We ran r2SCAN-D4//ωB97X-D3(BJ) on the gas-phase silylation Cu(iPr-amd) + SiHCl3 → Cu(SiCl3) + HiPr-amd (HiPr-amd: N,N'-diisopropylacetamidine, iPr-amd: N,N'-diisopropylacetamidinate) (remark: not checked against measurements) and found that its reaction enthalpy at 298 K is -20.4 kJ/mol.